samarium indium sulfide (Sm3InS6) in Pnnm, orthorhombic, (010) face, outermost layer Sm, subsurface S and S by DFT (r2SCAN) (remark: 4f levels left out) => position of filled surface states above the valence band edge 0.64 eV, scalar surface stress ½ Tr f (positive if tensile) 0.3 N/m